{"formula": "monoclinic VW₃Co₄Ge₄", "sg": "Pm", "xc": "DFT-PBEsol", "electronic DOS in a window of about ±0.4 eV centered on the Fermi energy [states/eV per atom]": 0.773, "mixing energy relative to VCoGe and WCoGe in the Pnma structure [meV per atom]": -6.334}
{"formula": "hexagonal HfPdNiAl", "sg": "P-6m2", "case": "neutral Ni on the Hf site (14-fold site), supercell size: 32 atoms", "xc": "DFT-r2SCAN", "electronic DOS in a window of about ±0.4 eV centered on the Fermi energy [states/eV per atom]": 0.539}
{"formula": "Ca2PdNi3As4", "sg": "P-4m2", "case": "neutral Pd-on-Ca antisite, 30-atom cell", "xc": "BEEF-vdW", "electronic DOS in a window of about ±0.4 eV centered on the Fermi energy [states/eV per atom]": 0.575}
{"formula": "Cu2HgSnSe3Te", "sg": "Cm", "case": "neutral Sn-on-Hg antisite, 32-atom cell", "xc": "r²SCAN+SOC", "electronic DOS in a window of about ±0.4 eV centered on the Fermi energy [states/eV per atom]": 0.116}